| Formula | System | Method | Remark | Result |
|---|---|---|---|---|
| amorphous Al2O3 with 7.2 OH per nm² | reaction MoCl5 → MoCl4* + Cl* at a full inhibitor layer of isopropanol (bound by iPrOH + OH* → C3H7O* + H2O; 3.6 per nm²), less one molecule per cell,, 1.11 nm² cell, gas at 10 Pa | transition-state theory on HSE06-D3(BJ)//r2SCAN+rVV10 | not checked against measurements; a product has no bond to the surface, and might desorb; a surface atom is drawn up, over an unknown barrier; from a constrained structure, not a true saddle; one patch of a glass that a learned potential made; other bonds change too; the product can fall back, so it assumes a further step that takes 1 s; the slab has a lower form; with estimated vibrations | lg(r_net / s⁻¹) per site, competing pathways excluded, T = 250 °C 4.1; lg(r_net / s⁻¹) per site, competing pathways excluded, T = 400 °C 1.3; lg(r_net / s⁻¹) per site, competing pathways excluded, T = 550 °C -1.5 |
| a-SiO₂ slab with 4.1 surface OH per nm² | reaction [CHO2]* + Ru(tmm)(CO)3 → [CHO2]Ru(tmm)(CO)2* + CO (Ru(tmm)(CO)3 = tricarbonyl(trimethylenemethane)ruthenium) at a full inhibitor layer of HCOOH (bound by HCOOH + OH* → CHO2* + H2O; 4.1 per nm²), 1.45 nm² cell, gas at 10 Pa | transition-state theory on ωB97M-V//r2SCAN+rVV10 | not checked against measurements; an unconfirmed saddle; one patch of a glass that a learned potential made; the separated products may be too high; the slab has a lower form; with estimated vibrations | lg(r_net / s⁻¹) per site, competing pathways excluded, T = 150 °C -16.9; lg(r_net / s⁻¹) per site, competing pathways excluded, T = 250 °C -14.0; lg(r_net / s⁻¹) per site, competing pathways excluded, T = 350 °C -12.0 |
| amorphous Si₃N₄ film surface with NH₂ and NH site densities of 4.3 and 4.3 nm⁻², respectively | reaction Hthd → thd* + H* (by O-H scission, opening one of the surface's Si-N bonds; Hthd = 2,2,6,6-tetramethyl-3,5-heptanedione (enol)), 2.33 nm² cell, gas at 10 Pa | transition-state theory on HSE06-D3(BJ)//r2SCAN+rVV10 | r2SCAN+rVV10 missed its lab check on sticking probabilities; its edge-sharing tetrahedra may be unusually reactive; one patch of a glass that a learned potential made; the product can fall back, so it assumes a further step that takes 1 s; the slab has a lower form; with estimated vibrations | lg(r_net / s⁻¹) per site, competing pathways excluded, T = 150 °C -9.2; lg(r_net / s⁻¹) per site, competing pathways excluded, T = 250 °C -10.3; lg(r_net / s⁻¹) per site, competing pathways excluded, T = 350 °C -11.1; lg(r_net / s⁻¹) per site, competing pathways excluded, T = 450 °C -11.7 |
| clean Ru(0001) surface | reaction [C2H5S]* + Ru(tmm)(CO)3 → [C2H5S]Ru(tmm)(CO)2* + CO (Ru(tmm)(CO)3 = tricarbonyl(trimethylenemethane)ruthenium) at a full inhibitor layer of ethanethiol (bound by EtSH → C2H5S* + ½ H2; 6.3 per nm²), less one molecule per cell,, 1.57 nm² cell, gas at 10 Pa | transition-state theory on rev-vdW-DF2//r2SCAN+rVV10 | not checked against measurements; from a constrained structure, not a true saddle; other bonds change too; the final products' energy is unknown; the top may be a constrained point on the way into the layer; with estimated vibrations | lg(r_net / s⁻¹) per site, competing pathways excluded, T = 150 °C -32.0; lg(r_net / s⁻¹) per site, competing pathways excluded, T = 250 °C -26.2; lg(r_net / s⁻¹) per site, competing pathways excluded, T = 350 °C -22.1 |